{"formula": "PbFe2(SeO3)4", "sg": "P1, No. 1", "xc": "r²SCAN+U", "occupation n_4p per Se atom": 2.1, "mean energy of the filled selenium 4p states measured from the valence band edge [eV]": -5.05, "occupation n_2p per O atom": 4.9, "mean energy of the filled oxygen 2p states measured from the valence band edge [eV]": -3.03}
{"formula": "LaNi2Zn3", "sg": "P6/mmm, No. 191", "xc": "r2SCAN", "K_0 [GPa]": 106}